DFT results

## PdTeI [P42/mmc], (001) surface, 5.6 Å film
HSE12 results
remark: doubtful: it includes the strain energy of another functional's geometry
surface energy: 0.21 J/m²

## YGaAl2N4 [Pm], neutral N vacancy (next to 3 Al), 32-atom cell, from the pure elements
r2SCAN results
defect formation energy: 4.82 eV

## Nb5Mn4Ru [P4/mmm], Ni_Ru, on 1 of 4 sublattice sites
r2SCAN+rVV10 results
density of states within about 0.4 eV of the Fermi level: 0.503 states/eV per atom
spin polarisation near the Fermi level: -2.19 %
net spin moment of the cell: 0.925 μB
largest spin moment on one atom: 0.426 μB

## W2MoAl [P42/mmc], Cd substituting for Al, 1 in 8
PBEsol results
density of states within about 0.4 eV of the Fermi level: 0.393 states/eV per atom

## Cs2ThI6 [P-3m1], Br substituting for I, 1 in 18
PBEsol results
substitution energy: -0.52 eV

## strontium hexafluorotitanate(11-20) surface [R-3m], 10.7 Å thin film
LDA results
ionization potential: 9.42 eV

## CrAs2 [Cmc21], (110) surface, 8.8 Å film
BLYP results
net moment: 0.71 μB per atom

## Ba8RhPtAg2 [P2/m], neutral Rh_i, 24-site supercell, all Δμ = 0 relative to the elemental phases
HSE06 results
remark: doubtful: it includes the strain energy of another functional's geometry
defect formation energy: 0.05 eV